cubic NiCo (Pm-3m); PET-OMat-S (machine-learned potential); formation energy from the elements: 0.15 eV/atom
In3N2P (Cmc21); PET-OMAD-S (machine-learned potential); formation energy from the elements: -0.02 eV/atom
orthorhombic TiNbGe2Si2 (F222); optB88-vdW; formation energy from the elements: -0.30 eV/atom
tetragonal SrY2F8 (P4/mmm); MS2 (remark: doubtful: it includes the strain energy of another functional's geometry); formation energy from the elements: -3.99 eV/atom
cubic FeCo7 (Fm-3m); DFT (r2SCAN); formation energy from the elements: -0.04 eV/atom
orthorhombic Ta3W3Ru2 (Immm); DFT (r2SCAN); formation energy from the elements: -0.04 eV/atom
trigonal KLi2LaBi2 (P-3m1); hybrid DFT (HSE06); formation energy from the elements: -0.84 eV/atom
rhombohedral LuCr2AlO6 (R3); DFT (r2SCAN); formation energy from the elements: -2.94 eV/atom
tetragonal Ta4Ru5 (I4/mmm); DFT (PBEsol); formation energy from the elements: -0.24 eV/atom
hexagonal K2AgAuTe2 (P-6m2); DFT (r2SCAN); formation energy from the elements: -0.77 eV/atom
tetragonal FeRhPt (P4/nmm); MACE-MPA-0 (machine-learned potential); formation energy from the elements: -0.10 eV/atom
Ag2SO3 (P21/c); DFT (LDA) (remark: doubtful: it includes the strain energy of another functional's geometry); formation energy from the elements: -0.90 eV/atom; vs measured: formation enthalpy = -117.3 kcal/mol (298 K)